compound; case; method; remark; result
SiH3Cl/α-Al2O3(0001) (clean surface); intact molecule, surface coverage 0.73 nm^-2; rev-vdW-DF2//r²SCAN+rVV10; "not checked against measurements; partly dissociated, with a bond stretched by over 18%; at best metastable, as a reacted form is lower in r2SCAN+rVV10; a bond of the surface opens"; adsorption energy (negative if bound) -1.49 eV
SiH3N(CH3)2 adsorbed on Si-terminated Mo5Si3(110); -; detailed balance with unit sticking on r²SCAN+rVV10//rev-vdW-DF2; "the same calculation in rev-vdW-DF2 missed its lab check on binding energies; some starts fell apart, so it may be short-lived"; "log10 of the desorption rate constant in s⁻¹ at 200 °C 0.4; log10 of the desorption rate constant in s⁻¹ at 300 °C 3.3; log10 of the desorption rate constant in s⁻¹ at 400 °C 5.4"
the gas-phase ion-pair formation e⁻ + AuMe3(PMe3) → AuMe3⁻ + PMe3⁺ + e⁻; -; r²SCAN-D4//ωB97X-D3(BJ); not checked against measurements; thermochemical threshold Eth(0 K) 8.16 eV
H-terminated Si0.5Ge0.5(100)-(2×1) with one H per dimer atom; "etch step (*Si)GeH3 + *Si-H → *Si + *Si + GeH4(g) (GeH4 leaving, with a neighbour's H; once the site has reacted with 2 H2), surface Ge with pre-reaction bonds to H of 1.53, 1.53 and 1.54 Å and to Si of 2.39 Å, of which the 2.39 Å one breaks, lateral cell area 1.22 nm²"; transition-state theory on r²SCAN+rVV10; "this method missed its lab check on barriers; one random arrangement of the alloy"; "common logarithm of the barrier-crossing rate coefficient in s⁻¹ at 25 °C -20.6; common logarithm of the barrier-crossing rate coefficient in s⁻¹ at 250 °C -5.8; common logarithm of the barrier-crossing rate coefficient in s⁻¹ at 600 °C 2.2"
one adsorbed Rh atom at a B-type step (triangular microfacet) of Rh(111) with an alternating Rh–Mg step edge; -; transition-state theory on PBEsol; "the same calculation in r2SCAN+rVV10 missed its lab check on barriers; the adatom is metastable, as it's lower once it enters or rearranges the surface; the added element's arrangement is assumed"; "Γ_hop per path for step descent at 25 °C 1.6e-11 s⁻¹; Γ_hop per path for step descent at 100 °C 7.6e-07 s⁻¹; Γ_hop per path for step descent at 250 °C 0.16 s⁻¹; Γ_hop per path for step descent at 400 °C 140 s⁻¹"
β-Si3N4(0001) slab carrying 6.0 OH and 6.0 NH surface groups per nm²; "reaction O-H* + Ru(EtCp)2 → O-Ru(EtCp)* + EtCpH (Ru(EtCp)2 = bis(ethylcyclopentadienyl)ruthenium) at a full inhibitor layer of bis(dimethylamino)dimethylsilane (bound by SiMe2(NMe2)2 + H* → SiC4H12N* + C2H7N; 2.0 per nm²), A = 1.50 nm², P = 10 Pa"; transition-state theory on HSE06-D3(BJ)//r²SCAN+rVV10; "not checked against measurements; from a constrained structure, not a true saddle; the final products' energy is unknown; the slab has a lower form; with estimated vibrations"; "log10 of the net rate per site in s⁻¹ at 150 °C, ignoring competing reactions -46.9; log10 of the net rate per site in s⁻¹ at 250 °C, ignoring competing reactions -38.2; log10 of the net rate per site in s⁻¹ at 350 °C, ignoring competing reactions -32.2"
gas-phase reaction GeMe3(StBu) → GeMe3 + StBu; -; a collision-limit estimate on CCSD(T)//PBE0-D3(BJ); not checked against measurements; "log10 of the upper limit to the high-pressure-limit rate constant (s⁻¹) at 200 °C -17.3; log10 of the upper limit to the high-pressure-limit rate constant (s⁻¹) at 300 °C -10.9; log10 of the upper limit to the high-pressure-limit rate constant (s⁻¹) at 400 °C -6.4"
a-InGaO (In:Ga = 1:2); "In atom (bonded to 6 O; to 5 O without the defect; 3.14 Å from the defect) at interstitial H (charge +1; as a hydroxyl; nearest metals Ga at 2.5 Å, In at 2.6 Å, In at 2.6 Å, In at 2.9 Å and In at 2.9 Å)"; LAK on r²SCAN geometries; "such values missed their lab check, which had only other elements; a learned potential made the glass; includes a lasting rearrangement of the glass"; QCC C_Q for In-115 111 MHz
polar orthorhombic (Pca21) HfO2 with Gd on 12.5% of the cation sites and Ta on 12.5% of the cation sites; stress-free, one quasi-random Hf24Gd4Ta4O64 cell; r²SCAN+rVV10; -; "Q_Bader(Gd), mean 2.20 e; Q_Bader(Hf), mean 2.73 e; Q_Bader(Ta), mean 3.03 e; Q_Bader(O), mean -1.35 e"
single Mo atom on free-standing ML 1T-PtS2 with a top-bottom S vacancy pair at the shortest possible separation; -; HSE06+rVV10 on r²SCAN+rVV10 geometries; "not checked against measurements; the empty opening is metastable; a trap on the path costs more to leave; assumes that the spin changes freely; leaving the opening costs more"; penetration barrier through the sheet from the landing site 1.15 eV
extra Cs atom in fluorosilicate glass (SiOF) with 7% F; q = +1, mean over supercells; DD-PBE0 on r²SCAN geometries; "not checked against measurements; the glass is a bond-switching model"; ΔE‡ for 10 Å migration from the lowest-energy site 1.86 eV
gaseous FeCpEt(CO); name: carbonyl(cyclopentadienyl)(ethyl)iron; B2GP-PLYP-D3(BJ)//ωB97X-D3(BJ); a ground state's spin is unsure; Eel(S = 1) − Eel(S = 0) 0.54 eV
polar Pca2₁ ZrO2 containing Ba on 3.12% of cation sites together with compensating O-site vacancies on 1.56% of O sites; film orientation (001), +1% biaxial strain, Zr31BaO63 simulation cell, one quasi-random structure; r²SCAN+rVV10; -; "effective coordination number (ECN) of Ba 7.0; mean bond length of barium atoms 2.608 Å; effective coordination number (ECN) of Zr 6.6; mean bond length of zirconium atoms 2.149 Å; effective coordination number (ECN) of O 3.3; mean bond length of oxygen atoms 2.150 Å"
the reaction cyclo[CH(O)CHCH2CHCHCH]* → cyclo[CH(O)CHCHCHCHCH]* + H* on Ir(111); -; rev-vdW-DF2; this method missed its lab check; energy barrier for the surface reaction from the adsorbed initial state 0.67 eV
amorphous oxide with a metal composition of In:Ga:Zn = 2:1:3; "In atom (bonded to 5 O; 3.13 Å from the defect) at an O vacancy holding one H (charge +1; as H on metal; the missing O was bonded to 1 In and 2 Zn; nearest metals Zn at 2.0 Å, Zn at 2.2 Å, In at 2.5 Å, Zn at 3.0 Å and In at 3.1 Å)"; HSE06 on r²SCAN geometries; "such values missed their lab check, which had only other elements; a learned potential made the glass"; QCC C_Q for In-115 -296 MHz
the gas-phase protolysis MoO2F2 + HCOOH → MoO2(HCOO)F + HF; -; collision-limit rate theory on CCSD(T)//ωB97X-D3(BJ); "the same calculation in ωB97M-V missed its lab check on rates; no saddle was found, and the real rate may be far lower; a second search found a slower path, over a saddle"; "upper bound on log10(k∞/cm³ molecule⁻¹ s⁻¹) at 100 °C -10.7; upper bound on log10(k∞/cm³ molecule⁻¹ s⁻¹) at 200 °C -10.7; upper bound on log10(k∞/cm³ molecule⁻¹ s⁻¹) at 300 °C -10.6; upper bound on log10(k∞/cm³ molecule⁻¹ s⁻¹) at 400 °C -10.6"